Simulation summary

| compound | space group | system | method | theoretical band gap [eV] |
|---|---|---|---|---|
| Y3Sc2 | C2/c | (001) surface, 4.1 Å film | DFT-r2SCAN | 0.0 |